Calculated properties

formula; space group; system; functional; volume [Å³/atom]
trigonal HfMoN2; P-3m1; -3% isotropic strain within the (0001) plane; PBE; 10.5
monoclinic TiNbSi4; P21/m; -; PBEsol; 14.3
trigonal Cu2InAlSe4; P-3m1; -; SevenNet-l3i5 (machine-learned potential); 24.8
SnSi3O8; C2; -3.6% biaxial strain in the (001) plane; MACE-MPA-0 (machine-learned potential); 15.9